CuTa2O6 [P42/mnm], (110) surface, ending in 3 O over Cu2Ta4O6
functional: r²SCAN
atom-projected moment m of the Cu atoms closest to the surface: 0.74 μB

GeHfV [I4/mmm, tetragonal], (103) facet, top layer a half layer of V, then Ge
functional: r²SCAN
atom-projected moment m of the V atoms closest to the surface: 2.23 μB